Relaxed structures from a DFT study of these cases:
- MoCl5 adsorbed on a full inhibitor layer of acetic acid (bound by AcOH + OH* → C2H3O2* + H2O; 3.4 per nm²) on amorphous WO3 with 4.1 OH per nm² (a model of tungsten's native oxide)
- the reaction MoCl5 → MoCl4* + Cl* at a full inhibitor layer of acetic acid (bound by AcOH + OH* → C2H3O2* + H2O; 3.4 per nm²) on amorphous WO3 with 4.1 OH per nm² (a model of tungsten's native oxide)
- the reaction O-H* + MoCl5 → O-MoCl4* + HCl at a full inhibitor layer of acetic acid (bound by AcOH + OH* → C2H3O2* + H2O; 3.4 per nm²) on amorphous WO3 with 4.1 OH per nm² (a model of tungsten's native oxide)
- the reaction [C2H3O2]* + MoCl5 → Cl* + [C2H3O2]MoCl4 at a full inhibitor layer of acetic acid (bound by AcOH + OH* → C2H3O2* + H2O; 3.4 per nm²) on amorphous WO3 with 4.1 OH per nm² (a model of tungsten's native oxide)
- MoCl5 adsorbed on a full inhibitor layer of acetic acid (bound by AcOH + OH* → C2H3O2* + H2O; 3.4 per nm²), less one molecule per cell, on amorphous WO3 with 4.1 OH per nm² (a model of tungsten's native oxide)
- the reaction MoCl5 → MoCl4* + Cl* at a full inhibitor layer of acetic acid (bound by AcOH + OH* → C2H3O2* + H2O; 3.4 per nm²), less one molecule per cell, on amorphous WO3 with 4.1 OH per nm² (a model of tungsten's native oxide)
- the reaction [C2H3O2]* + MoCl5 → Cl* + [C2H3O2]MoCl4 at a full inhibitor layer of acetic acid (bound by AcOH + OH* → C2H3O2* + H2O; 3.4 per nm²), less one molecule per cell, on amorphous WO3 with 4.1 OH per nm² (a model of tungsten's native oxide)
- the reaction O-H* + MoCl5 → O-MoCl4* + HCl at a full inhibitor layer of acetic acid (bound by AcOH + OH* → C2H3O2* + H2O; 3.4 per nm²), less one molecule per cell, on amorphous WO3 with 4.1 OH per nm² (a model of tungsten's native oxide)

They can include metastable forms and reference structures, such as a clean host or a free molecule. Learned potentials proposed many of the starting structures, and made any amorphous part.

A slab (C10Cl5H16MoO80W24, net moment 1 μB), relaxed in r2SCAN+rVV10 with the first 41 atoms held:
136
Lattice="13 0 0 -6.5 11.2583 0 0 0 30" pbc="T T F"
O 9.265 6.312 6
O 4.03 7.802 6.834
O 5.083 1.396 6.901
O 6.802 7.093 6.995
W 8.525 6.497 7.505
O 9.619 2.319 7.848
W 5.19 7.299 7.954
O -4.59 11.031 8.09
O 8.461 4.839 8.161
O -3.351 7.589 8.39
W 5.209 1.922 8.495
O -0.436 8.037 8.541
O 4.078 3.421 8.591
O 6.772 2.964 8.651
O 0 2.267 8.779
O 4.562 5.848 8.786
O 1.914 5.646 9.039
W 8.707 3.062 9.056
O 5.324 8.605 9.173
O 6.236 0.538 9.312
O -2.498 9.727 9.434
O 3.776 1.086 9.534
O 7.17 6.813 9.628
W -1.751 8.041 9.59
W 3.143 4.679 9.686
W -3.952 10.958 9.659
O -5.116 9.355 10.006
O -2.032 6.262 10.066
O 8.383 1.628 10.191
O 9.856 3.882 10.182
O 2.038 3.284 10.321
W 0.402 2.379 10.408
O 1.269 0.734 10.642
W 6.707 8.163 10.662
O -0.513 4.042 10.75
W 7.045 0.512 11.014
O 11.819 1.503 11.228
O 2.555 7.682 11.188
O 1.342 10.29 11.179
O 3.686 5.254 11.291
O -0.996 8.367 11.286
O 5.705 9.818 11.306
W -1.937 4.935 11.459
O 5.278 7.297 11.635
O 5.391 0.18 11.776
O -3.457 10.329 11.763
O 9.291 5.785 12.022
O 7.769 7.89 12.206
W 5.117 11.224 12.193
W 3.577 7.039 12.375
O 7.231 1.736 12.49
O -0.977 6.105 12.453
O 3.154 1.553 12.702
O 3.464 10.962 12.66
O 10.606 3.756 12.797
O 0.584 2.814 12.854
W 3.865 0.044 13.001
W -0.67 8.123 13.121
O 1.045 8.629 13.293
W 8.796 6.848 13.385
O -2.635 7.697 13.439
O 2.31 6.024 13.457
O 3.597 8.428 13.588
O -1.264 9.67 13.65
O 6.066 11.245 13.668
O 4.618 5.798 13.98
O 7.271 5.898 14.021
O 5.321 0.931 14.225
O 7.952 0.005 14.302
W 6.823 1.88 14.31
O 2.665 3.424 14.43
O 6.13 3.476 14.393
W 2.388 9.761 14.437
O 8.643 2.852 14.494
O -3.664 10.66 14.537
W 0.745 3.181 14.551
O 9.667 5.456 14.588
W 10.176 3.724 14.737
O -0.888 4.01 14.806
O 10.889 1.783 14.86
O -0.446 7.159 14.861
O -4.662 8.228 14.864
W 3.001 5.171 15.009
W 6.008 5.537 15.329
O 3.962 10.421 15.326
O 0.442 1.682 15.465
W 11.774 0.455 15.663
O 1.228 4.79 15.664
O 1.68 9.079 15.824
W -4.557 9.715 15.884
H -1.384 9.294 15.989
O 6.81 10.36 15.957
O 4.417 4.631 16.063
O 5.869 7.046 16.093
C -0.512 7.35 16.121
O 7.098 1.543 16.238
O 2.86 6.697 16.166
H 0.479 5.712 16.361
O 10.19 3.753 16.608
O 7.033 4.65 16.666
C -1.188 8.511 16.718
O -0.016 6.488 16.905
O -3.528 10.793 17.086
O 5.232 0.861 17.192
C 6.464 0.981 17.232
H -2.112 8.141 17.174
O 11.536 0.756 17.316
H 4.097 8.594 17.316
O -2.809 5.788 17.521
C 2.979 6.774 17.528
H -0.587 8.902 17.536
Cl 2.598 2.507 17.62
C -2.537 4.629 17.64
Cl -4.658 8.334 17.731
H 8.212 0.041 17.938
C 7.084 4.468 18.024
C 3.414 8.118 18.015
H 2.528 8.75 18.109
O 2.74 5.824 18.221
C 7.339 0.548 18.352
Mo 3.503 0.573 18.536
H -0.889 3.614 18.475
O 7.938 3.768 18.495
H 5.04 4.779 18.516
H 6.021 6.241 18.516
C -1.883 3.952 18.786
C 6.02 5.182 18.785
H 7.701 1.448 18.856
H 3.868 8.006 18.997
H 10.548 3.064 19.058
H 0.303 11.177 19.056
H -1.794 4.638 19.623
Cl -2.047 9.958 19.575
Cl 1.634 0.296 19.778
H 6.19 5.055 19.85
Cl 4.733 1.902 19.963

A slab (C10H16O80W24), relaxed in r2SCAN+rVV10 with the first 41 atoms held:
130
Lattice="13 0 0 -6.5 11.2583 0 0 0 27.5" pbc="T T F"
O 9.265 6.312 6
O 4.03 7.802 6.834
O 5.083 1.396 6.901
O 6.802 7.093 6.995
W 8.525 6.497 7.505
O 9.619 2.319 7.848
W 5.19 7.299 7.954
O -4.59 11.031 8.09
O 8.461 4.839 8.161
O -3.351 7.589 8.39
W 5.209 1.922 8.495
O -0.436 8.037 8.541
O 4.078 3.421 8.591
O 6.772 2.964 8.651
O 0 2.267 8.779
O 4.562 5.848 8.786
O 1.914 5.646 9.039
W 8.707 3.062 9.056
O 5.324 8.605 9.173
O 6.236 0.538 9.312
O -2.498 9.727 9.434
O 3.776 1.086 9.534
O 7.17 6.813 9.628
W -1.751 8.041 9.59
W 3.143 4.679 9.686
W -3.952 10.958 9.659
O -5.116 9.355 10.006
O -2.032 6.262 10.066
O 8.383 1.628 10.191
O 9.856 3.882 10.182
O 2.038 3.284 10.321
W 0.402 2.379 10.407
O 1.269 0.734 10.642
W 6.707 8.163 10.662
O -0.513 4.042 10.75
W 7.045 0.512 11.014
O 11.819 1.503 11.228
O 2.555 7.682 11.188
O 1.342 10.29 11.179
O 3.686 5.254 11.291
O -0.996 8.367 11.286
O 5.693 9.818 11.305
W -1.936 4.939 11.447
O 5.272 7.297 11.639
O 5.377 0.182 11.748
O -3.486 10.383 11.779
O 9.259 5.751 12.009
O 7.765 7.897 12.197
W 5.114 11.223 12.203
W 3.577 7.037 12.371
O 7.255 1.674 12.51
O -1.01 6.104 12.458
O 3.226 1.675 12.586
O 3.46 10.968 12.673
O 10.587 3.74 12.781
W 3.879 0.153 12.947
O 0.602 2.728 12.868
W -0.711 8.149 13.157
O 1.009 8.657 13.275
W 8.76 6.806 13.361
O -2.699 7.693 13.436
O 2.299 6.019 13.483
O 3.585 8.42 13.584
O -1.337 9.692 13.646
O 6.072 11.205 13.672
O 4.603 5.8 13.994
O 7.201 5.903 13.952
O 5.3 0.953 14.214
W 6.831 1.864 14.349
O 6.164 3.486 14.357
W 2.356 9.741 14.432
O 1.406 11.241 14.358
O 8.678 2.825 14.483
O 2.625 3.44 14.478
O -3.707 10.885 14.521
W 0.712 3.143 14.557
O 9.631 5.426 14.6
W 10.205 3.701 14.698
O -0.863 4.068 14.712
O 10.956 1.795 14.798
O -0.516 7.236 14.869
O 8.235 8.149 14.89
W 3.023 5.19 15.015
W 6.032 5.45 15.328
O 3.908 10.442 15.326
O 0.462 1.654 15.49
W -4.682 9.785 15.603
W 11.73 0.425 15.703
O 1.232 4.753 15.737
O 1.682 8.997 15.796
O 4.442 4.571 16.058
H -1.244 9.394 16.078
O 6.654 10.361 16.055
O 7.051 1.632 16.217
H 0.544 5.419 16.183
O 2.862 6.642 16.206
O 5.934 6.912 16.193
C -0.556 7.351 16.178
O 7.267 4.629 16.507
O 10.287 3.701 16.621
C -1.071 8.595 16.792
O -0.185 6.406 16.877
H 9.28 6.135 17.144
O -3.868 9.62 17.083
C 6.729 0.764 17.225
O 5.61 0.353 17.341
O 11.365 0.823 17.312
H -2.001 8.372 17.315
O -0.61 3.564 17.413
H -0.355 8.931 17.539
C -1.79 3.583 17.628
C 2.982 6.958 17.551
H 1.953 10.868 17.613
H 7.861 6.999 17.721
C 7.673 4.893 17.794
C 8.5 6.133 17.908
O 3.292 8.067 17.86
C 7.899 0.427 18.087
H 8.573 1.276 18.174
H 3.451 5.032 18.316
H 1.727 5.387 18.269
C 2.708 5.816 18.474
O 7.356 4.154 18.68
H 8.923 6.207 18.905
H 9.548 3.266 18.974
C 10.606 3.507 18.99
H 7.559 0.091 19.063
H -2.264 4.479 19.473
H 2.759 6.169 19.5
H 11.166 2.774 19.567

A slab (C10Cl5H16MoO80W24, net moment 1 μB), relaxed in r2SCAN+rVV10 with the first 41 atoms held:
136
Lattice="13 0 0 -6.5 11.2583 0 0 0 30" pbc="T T F"
O 9.265 6.312 6
O 4.03 7.802 6.834
O 5.083 1.396 6.901
O 6.802 7.093 6.995
W 8.525 6.497 7.505
O 9.619 2.319 7.848
W 5.19 7.299 7.954
O -4.59 11.031 8.09
O 8.461 4.839 8.161
O -3.351 7.589 8.39
W 5.209 1.922 8.495
O -0.436 8.037 8.541
O 4.078 3.421 8.591
O 6.772 2.964 8.651
O 0 2.267 8.779
O 4.562 5.848 8.786
O 1.914 5.646 9.039
W 8.707 3.062 9.056
O 5.324 8.605 9.173
O 6.236 0.538 9.312
O -2.498 9.727 9.434
O 3.776 1.086 9.534
O 7.17 6.813 9.628
W -1.751 8.041 9.59
W 3.143 4.679 9.686
W -3.952 10.958 9.659
O -5.116 9.355 10.006
O -2.032 6.262 10.066
O 8.383 1.628 10.191
O 9.856 3.882 10.182
O 2.038 3.284 10.321
W 0.402 2.379 10.408
O 1.269 0.734 10.642
W 6.707 8.163 10.662
O -0.513 4.042 10.75
W 7.045 0.512 11.014
O 11.819 1.503 11.228
O 2.555 7.682 11.188
O 1.342 10.29 11.179
O 3.686 5.254 11.291
O -0.996 8.367 11.286
O 5.699 9.819 11.298
W -1.934 4.941 11.444
O 5.263 7.303 11.642
O 5.378 0.176 11.752
O -3.487 10.377 11.778
O 9.26 5.754 11.99
O 7.751 7.876 12.199
W 5.121 11.22 12.204
W 3.574 7.036 12.373
O 7.232 1.702 12.5
O -1.008 6.105 12.454
O 3.219 1.667 12.584
O 3.47 10.95 12.668
O 10.595 3.738 12.776
W 3.875 0.147 12.948
O 0.601 2.711 12.872
W -0.706 8.152 13.153
O 1.015 8.65 13.282
W 8.78 6.795 13.36
O -2.698 7.706 13.412
O 2.282 6.015 13.494
O 3.573 8.4 13.603
O -1.327 9.694 13.651
O 6.085 11.189 13.67
O 4.583 5.742 13.958
O 7.214 5.871 13.963
O 5.288 0.966 14.213
W 6.818 1.873 14.345
O 1.405 11.245 14.314
O 6.157 3.492 14.427
W 2.345 9.747 14.441
O 8.673 2.822 14.484
O 2.619 3.436 14.49
O -3.714 10.881 14.521
W 0.712 3.121 14.563
O 9.644 5.43 14.561
W 10.205 3.688 14.686
O -0.852 4.057 14.729
O 10.961 1.783 14.758
O -0.523 7.22 14.856
O 8.244 8.148 14.879
W 2.989 5.195 15.026
W 5.994 5.54 15.304
O 3.902 10.441 15.317
O 0.462 1.637 15.503
W -4.696 9.782 15.599
W 11.723 0.425 15.698
O 1.227 4.704 15.795
O 1.656 9.05 15.824
O 5.851 7.086 15.994
O 4.417 4.657 16.087
H -1.325 9.348 16.069
O 6.636 10.347 16.057
O 7.07 1.583 16.211
H 0.525 5.365 16.202
O 2.786 6.676 16.177
C -0.619 7.31 16.163
O 10.289 3.716 16.576
C -1.139 8.55 16.779
Cl 7.389 4.706 16.912
O -0.284 6.35 16.859
O -3.893 9.621 17.085
O 5.494 0.3 17.153
C 6.583 0.797 17.216
O 11.341 0.826 17.299
H -2.058 8.318 17.318
C 3.001 6.999 17.51
H -0.413 8.895 17.514
O -0.708 3.55 17.568
C -1.85 3.901 17.63
O 3.512 8.046 17.77
H 8.445 0.134 17.98
H 6.179 7.77 18.062
C 7.562 0.673 18.335
H 3.045 5.013 18.278
H 1.47 5.799 18.363
H -2.949 5.508 18.473
C 2.542 5.962 18.478
H 7.891 1.668 18.641
C -2.532 4.549 18.784
H 7.591 8.223 19.041
H 9.625 3.934 19.105
C 6.539 7.947 19.081
H 7.113 0.149 19.174
Cl 5.303 3.525 19.316
H 2.775 6.291 19.486
H 5.928 8.744 19.5
H -1.831 4.685 19.602
C 6.358 6.71 19.858
O 7.275 5.832 20.002
O 5.266 6.411 20.447
Mo 6.061 4.623 21.217
Cl 7.743 3.138 21.417
Cl 4.122 4.231 22.264
Cl 6.864 5.825 23.018

A slab (C8ClH13O78W24), relaxed in r2SCAN+rVV10 with the first 41 atoms held:
124
Lattice="13 0 0 -6.5 11.2583 0 0 0 30" pbc="T T F"
O 9.265 6.312 6
O 4.03 7.802 6.834
O 5.083 1.396 6.901
O 6.802 7.093 6.995
W 8.525 6.497 7.505
O 9.619 2.319 7.848
W 5.19 7.299 7.954
O -4.59 11.031 8.09
O 8.461 4.839 8.161
O -3.351 7.589 8.39
W 5.209 1.922 8.495
O -0.436 8.037 8.541
O 4.078 3.421 8.591
O 6.772 2.964 8.651
O 0 2.267 8.779
O 4.562 5.848 8.786
O 1.914 5.646 9.039
W 8.707 3.062 9.056
O 5.324 8.605 9.173
O 6.236 0.538 9.312
O -2.498 9.727 9.434
O 3.776 1.086 9.534
O 7.17 6.813 9.628
W -1.751 8.041 9.59
W 3.143 4.679 9.686
W -3.952 10.958 9.659
O -5.116 9.355 10.006
O -2.032 6.262 10.066
O 8.383 1.628 10.191
O 9.856 3.882 10.182
O 2.038 3.284 10.321
W 0.402 2.379 10.408
O 1.269 0.734 10.642
W 6.707 8.163 10.662
O -0.513 4.042 10.75
W 7.045 0.512 11.014
O 11.819 1.503 11.228
O 2.555 7.682 11.188
O 1.342 10.29 11.179
O 3.686 5.254 11.291
O -0.996 8.367 11.286
O 5.701 9.818 11.294
W -1.936 4.939 11.443
O 5.264 7.301 11.64
O 5.384 0.165 11.752
O -3.483 10.376 11.773
O 9.258 5.757 12.008
O 7.745 7.872 12.213
W 5.118 11.219 12.199
O -1.009 6.105 12.449
W 3.574 7.037 12.373
O 7.219 1.716 12.496
O 3.23 1.674 12.556
O 3.466 10.947 12.657
O 10.596 3.737 12.774
W 3.873 0.155 12.942
O 0.604 2.708 12.866
W -0.704 8.147 13.147
O 1.017 8.645 13.256
W 8.78 6.803 13.376
O -2.692 7.701 13.426
O 2.298 6.001 13.48
O 3.57 8.401 13.604
O -1.326 9.684 13.658
O 6.075 11.185 13.668
O 4.604 5.762 13.99
O 7.24 5.875 14.035
O 5.281 0.964 14.207
W 6.815 1.872 14.341
O 1.396 11.244 14.282
O 6.157 3.489 14.449
W 2.325 9.741 14.428
O 8.67 2.836 14.477
O 2.626 3.43 14.476
O -3.739 10.909 14.499
W 0.716 3.117 14.559
O 9.665 5.433 14.575
O 10.955 1.782 14.741
W 10.209 3.688 14.683
O -0.846 4.056 14.725
O -0.475 7.178 14.831
O 8.272 8.165 14.907
W 2.994 5.187 15.023
O 3.867 10.447 15.326
W 5.994 5.542 15.352
O 0.456 1.633 15.493
W -4.714 9.817 15.595
W 11.702 0.422 15.692
O 1.242 4.695 15.793
O 1.593 9.052 15.793
H -1.486 9.225 16.034
O 6.603 10.346 16.043
O 4.403 4.645 16.101
O 5.86 7.071 16.068
C -0.658 7.243 16.127
O 7.092 1.553 16.196
H 0.548 5.379 16.212
O 2.784 6.685 16.155
O 10.298 3.703 16.58
C -1.415 8.371 16.699
O -0.237 6.336 16.849
H -2.418 8.007 16.932
Cl 7.32 4.638 16.997
C 6.828 0.602 17.141
O -3.908 9.734 17.082
O 5.765 0.051 17.182
O 11.328 0.847 17.288
O -0.683 3.543 17.544
C 2.973 7.052 17.479
C -1.828 3.887 17.617
H -0.96 8.687 17.635
H 2.17 10.929 17.589
O 3.362 8.152 17.727
C 7.982 0.378 18.062
H 8.531 1.302 18.232
H 3.269 5.101 18.281
H 1.605 5.673 18.352
H -2.929 5.481 18.481
C 2.646 5.978 18.465
C -2.492 4.529 18.787
H 1.135 11.199 18.995
H 9.686 3.898 19.13
H 2.822 6.354 19.469
H -1.77 4.68 19.584

A slab (C8Cl5H14MoO79W24, net moment 1 μB), relaxed in r2SCAN+rVV10 with the first 41 atoms held:
131
Lattice="13 0 0 -6.5 11.2583 0 0 0 30" pbc="T T F"
O 9.265 6.312 6
O 4.03 7.802 6.834
O 5.083 1.396 6.901
O 6.802 7.093 6.995
W 8.525 6.497 7.505
O 9.619 2.319 7.848
W 5.19 7.299 7.954
O -4.59 11.031 8.09
O 8.461 4.839 8.161
O -3.351 7.589 8.39
W 5.209 1.922 8.495
O -0.436 8.037 8.541
O 4.078 3.421 8.591
O 6.772 2.964 8.651
O 0 2.267 8.779
O 4.562 5.848 8.786
O 1.914 5.646 9.039
W 8.707 3.062 9.056
O 5.324 8.605 9.173
O 6.236 0.538 9.312
O -2.498 9.727 9.434
O 3.776 1.086 9.534
O 7.17 6.813 9.628
W -1.751 8.041 9.59
W 3.143 4.679 9.686
W -3.952 10.958 9.659
O -5.116 9.355 10.006
O -2.032 6.262 10.066
O 8.383 1.628 10.191
O 9.856 3.882 10.182
O 2.038 3.284 10.321
W 0.402 2.379 10.408
O 1.269 0.734 10.642
W 6.707 8.163 10.662
O -0.513 4.042 10.75
W 7.045 0.512 11.014
O 11.819 1.503 11.228
O 2.555 7.682 11.188
O 1.342 10.29 11.179
O 3.686 5.254 11.291
O -0.996 8.367 11.286
O 5.701 9.825 11.318
W -1.933 4.949 11.437
O 5.274 7.312 11.645
O 5.378 0.163 11.746
O -3.49 10.366 11.769
O 9.273 5.753 12.019
O 7.795 7.905 12.184
W 5.113 11.229 12.214
O -0.998 6.1 12.443
W 3.578 7.045 12.382
O 3.221 1.676 12.506
O 7.243 1.668 12.503
O 3.462 10.969 12.69
O 10.601 3.74 12.79
W 3.862 0.164 12.921
O 0.567 2.746 12.875
W -0.727 8.154 13.158
O 0.994 8.685 13.292
W 8.755 6.808 13.372
O 2.292 6 13.473
O -2.667 7.658 13.479
O 3.557 8.418 13.602
O -1.362 9.686 13.662
O 6.073 11.226 13.685
O 7.193 5.962 13.939
O 4.604 5.793 13.957
O 5.258 0.973 14.202
W 6.787 1.887 14.33
O 6.142 3.507 14.287
O 8.655 2.798 14.431
O 2.663 3.386 14.4
O 1.384 11.247 14.382
W 2.317 9.743 14.457
O -3.76 10.948 14.479
W 0.711 3.149 14.566
O 9.623 5.4 14.594
W 10.175 3.666 14.66
O 10.934 1.784 14.784
O -0.87 4.039 14.811
O -0.41 7.152 14.828
W 3.08 5.102 14.93
O -4.723 8.188 14.901
W 6.086 5.474 15.39
O 3.892 10.438 15.356
O 0.444 1.685 15.53
W -4.698 9.841 15.589
W 11.707 0.427 15.714
O 1.299 4.705 15.73
O 1.676 9 15.84
O 4.487 4.565 16.017
C -0.662 7.146 16.105
O 6.621 10.368 16.06
O 6.991 1.701 16.215
H 0.621 5.443 16.202
O 2.916 6.625 16.187
O 5.897 6.975 16.165
H -1.488 9.105 16.208
O 7.341 4.68 16.407
H -2.616 7.749 16.424
O 10.151 3.659 16.592
C -1.615 8.123 16.657
O -0.136 6.287 16.832
O -0.528 11.104 16.957
H 8.086 4.909 17.107
O -3.86 9.768 17.058
C 6.6 0.837 17.2
O 11.362 0.87 17.316
H 3.932 8.532 17.422
C 3.061 6.603 17.485
C 10.11 4.311 17.742
H -1.519 8.193 17.736
O 9.184 5.076 17.994
Cl 3.642 2.585 18.146
O 2.883 5.541 18.101
C 3.41 7.892 18.128
H -0.843 4.349 18.221
H 2.479 8.382 18.425
C 7.059 1.307 18.54
H 8.152 1.305 18.558
H 6.731 2.336 18.699
C -1.779 4.02 18.674
H -1.697 2.94 18.809
H 4.004 7.71 19.02
Cl 5.632 5.008 19.229
H 6.668 0.661 19.321
H -1.924 4.528 19.622
Mo 3.473 4.277 19.714
Cl 1.255 3.678 19.988
Cl 3.141 6.109 21.066
Cl 4.204 2.993 21.424

A slab (C8Cl5H14MoO79W24, net moment 1 μB), relaxed in r2SCAN+rVV10 with the first 41 atoms held:
131
Lattice="13 0 0 -6.5 11.2583 0 0 0 30" pbc="T T F"
O 9.265 6.312 6
O 4.03 7.802 6.834
O 5.083 1.396 6.901
O 6.802 7.093 6.995
W 8.525 6.497 7.505
O 9.619 2.319 7.848
W 5.19 7.299 7.954
O -4.59 11.031 8.09
O 8.461 4.839 8.161
O -3.351 7.589 8.39
W 5.209 1.922 8.495
O -0.436 8.037 8.541
O 4.078 3.421 8.591
O 6.772 2.964 8.651
O 0 2.267 8.779
O 4.562 5.848 8.786
O 1.914 5.646 9.039
W 8.707 3.062 9.056
O 5.324 8.605 9.173
O 6.236 0.538 9.312
O -2.498 9.727 9.434
O 3.776 1.086 9.534
O 7.17 6.813 9.628
W -1.751 8.041 9.59
W 3.143 4.679 9.686
W -3.952 10.958 9.659
O -5.116 9.355 10.006
O -2.032 6.262 10.066
O 8.383 1.628 10.191
O 9.856 3.882 10.182
O 2.038 3.284 10.321
W 0.402 2.379 10.408
O 1.269 0.734 10.642
W 6.707 8.163 10.662
O -0.513 4.042 10.75
W 7.045 0.512 11.014
O 11.819 1.503 11.228
O 2.555 7.682 11.188
O 1.342 10.29 11.179
O 3.686 5.254 11.291
O -0.996 8.367 11.286
O 5.699 9.824 11.314
W -1.934 4.947 11.44
O 5.275 7.308 11.641
O 5.378 0.162 11.743
O -3.489 10.369 11.768
O 9.271 5.748 12.027
O 7.789 7.898 12.188
W 5.112 11.227 12.212
O -0.999 6.103 12.445
W 3.578 7.042 12.379
O 3.222 1.679 12.507
O 7.241 1.668 12.506
O 3.46 10.968 12.687
O 10.61 3.743 12.794
W 3.864 0.167 12.922
O 0.572 2.765 12.874
W -0.728 8.154 13.153
O 0.992 8.679 13.282
W 8.753 6.807 13.379
O 2.307 5.992 13.464
O -2.671 7.66 13.48
O 3.561 8.42 13.596
O -1.362 9.685 13.658
O 6.071 11.219 13.682
O 4.614 5.803 13.979
O 7.201 5.958 13.975
O 5.262 0.965 14.201
W 6.794 1.877 14.335
O 6.149 3.497 14.309
O 8.66 2.805 14.417
O 2.671 3.377 14.417
W 2.328 9.741 14.447
O 1.388 11.245 14.379
O -3.757 10.946 14.479
W 0.718 3.155 14.567
O 9.633 5.402 14.604
W 10.179 3.669 14.667
O 10.928 1.777 14.784
O -0.873 4.029 14.821
O -0.42 7.158 14.833
W 3.088 5.099 14.937
O -4.721 8.189 14.907
W 6.084 5.465 15.418
O 3.891 10.436 15.358
O 0.439 1.679 15.51
W -4.693 9.841 15.592
W 11.712 0.427 15.712
O 1.288 4.744 15.684
O 1.673 8.985 15.814
O 4.487 4.541 16.023
C -0.634 7.176 16.111
O 6.626 10.368 16.061
O 7.033 1.693 16.212
H 0.591 5.482 16.192
O 2.919 6.626 16.198
O 5.886 6.957 16.207
H -1.478 9.133 16.163
O 7.322 4.666 16.454
O 10.153 3.644 16.601
H -2.546 7.786 16.622
C -1.531 8.187 16.695
O -0.119 6.299 16.832
O -3.851 9.766 17.06
O -0.235 11.029 17.063
C 6.948 0.747 17.192
H 8.075 4.864 17.155
O 11.364 0.867 17.315
C 2.951 6.563 17.502
H -1.307 8.342 17.746
H 3.62 8.555 17.726
C 10.11 4.259 17.771
O 9.171 5 18.05
O 2.959 5.452 18.048
H 8.846 1.024 18.082
C 2.966 7.849 18.237
H 1.955 8.262 18.211
H -0.847 4.369 18.275
C 7.793 1.102 18.37
Cl 1.597 2.779 18.45
H 7.606 2.137 18.659
C -1.772 3.967 18.695
H -1.635 2.887 18.769
Cl 4.778 3.122 18.84
H 7.586 0.432 19.199
H 3.274 7.689 19.266
Mo 2.931 4.187 19.74
H -1.952 4.414 19.668
Cl 1.074 5.433 20.351
Cl 4.317 5.716 20.772
Cl 2.825 2.873 21.57

A slab (C8Cl5H14MoO79W24, net moment 1 μB), relaxed in r2SCAN+rVV10 with the first 41 atoms held:
131
Lattice="13 0 0 -6.5 11.2583 0 0 0 30" pbc="T T F"
O 9.265 6.312 6
O 4.03 7.802 6.834
O 5.083 1.396 6.901
O 6.802 7.093 6.995
W 8.525 6.497 7.505
O 9.619 2.319 7.848
W 5.19 7.299 7.954
O -4.59 11.031 8.09
O 8.461 4.839 8.161
O -3.351 7.589 8.39
W 5.209 1.922 8.495
O -0.436 8.037 8.541
O 4.078 3.421 8.591
O 6.772 2.964 8.651
O 0 2.267 8.779
O 4.562 5.848 8.786
O 1.914 5.646 9.039
W 8.707 3.062 9.056
O 5.324 8.605 9.173
O 6.236 0.538 9.312
O -2.498 9.727 9.434
O 3.776 1.086 9.534
O 7.17 6.813 9.628
W -1.751 8.041 9.59
W 3.143 4.679 9.686
W -3.952 10.958 9.659
O -5.116 9.355 10.006
O -2.032 6.262 10.066
O 8.383 1.628 10.191
O 9.856 3.882 10.182
O 2.038 3.284 10.321
W 0.402 2.379 10.408
O 1.269 0.734 10.642
W 6.707 8.163 10.662
O -0.513 4.042 10.75
W 7.045 0.512 11.014
O 11.819 1.503 11.228
O 2.555 7.682 11.188
O 1.342 10.29 11.179
O 3.686 5.254 11.291
O -0.996 8.367 11.286
O 5.703 9.827 11.316
W -1.934 4.943 11.442
O 5.277 7.311 11.645
O 5.379 0.16 11.741
O -3.488 10.366 11.765
O 9.271 5.753 12.03
O 7.797 7.902 12.186
W 5.118 11.228 12.216
O -1.001 6.103 12.448
W 3.575 7.039 12.381
O 3.222 1.682 12.482
O 7.24 1.67 12.502
O 3.466 10.966 12.69
O 10.606 3.743 12.792
W 3.86 0.174 12.915
O 0.571 2.784 12.872
W -0.74 8.152 13.143
O 0.978 8.66 13.3
O 2.304 5.979 13.446
W 8.747 6.806 13.382
O -2.665 7.646 13.508
O 3.55 8.417 13.601
O -1.371 9.683 13.652
O 6.077 11.217 13.687
O 4.607 5.808 13.976
O 7.193 5.968 13.97
O 5.257 0.968 14.19
W 6.791 1.88 14.329
O 6.149 3.499 14.301
O 8.657 2.791 14.419
O 2.689 3.348 14.397
O 1.384 11.235 14.372
W 2.332 9.738 14.462
O -3.767 10.96 14.469
W 0.722 3.163 14.571
O 9.619 5.393 14.609
W 10.174 3.663 14.672
O 10.924 1.771 14.78
O -0.888 4.019 14.828
W 3.068 5.072 14.924
O -0.409 7.136 14.851
O -4.728 8.201 14.902
W 6.061 5.472 15.41
O 3.891 10.437 15.364
O 0.435 1.687 15.517
O 1.286 4.753 15.638
W -4.696 9.854 15.586
W 11.714 0.433 15.717
O 1.67 8.99 15.832
O 4.482 4.535 16.015
C -0.667 7.161 16.097
O 6.625 10.374 16.073
O 7.014 1.679 16.209
O 2.921 6.616 16.192
O 5.875 6.96 16.208
H -1.49 9.113 16.201
H 0.458 5.593 16.296
O 7.317 4.671 16.435
H -2.592 7.759 16.545
O 10.139 3.631 16.604
C -1.578 8.146 16.689
O -0.163 6.274 16.854
O -3.842 9.777 17.045
O -0.35 11.031 17.006
H 8.072 4.922 17.098
C 6.88 0.711 17.161
O 11.358 0.877 17.317
C 2.961 6.541 17.491
C 10.112 4.296 17.75
H 3.653 8.525 17.719
H -1.406 8.248 17.756
O 9.218 5.105 17.978
O 2.946 5.42 18.023
H 8.787 0.932 18.051
C 3.001 7.821 18.237
H 1.993 8.244 18.231
H -0.838 4.119 18.256
C 7.736 0.992 18.351
Cl 1.583 2.786 18.467
H 7.555 2.009 18.702
C -1.816 3.953 18.711
Cl 4.755 3.2 18.846
H 11.133 2.883 18.925
H 7.532 0.275 19.141
H 3.323 7.652 19.26
H -1.913 4.538 19.619
Mo 2.899 4.208 19.777
Cl 1.099 5.567 20.296
Cl 4.359 5.727 20.753
Cl 2.673 2.95 21.611
